Simulation summary

When Sm2Sn2O7 (samarium stannate) (space group Fd-3m, No. 227) (at a temperature of 300 K) is calculated with r²SCAN, the frequency below which heat is carried (50%) is 51 cm-1 and the frequency below which heat is carried (90%) is 172 cm-1.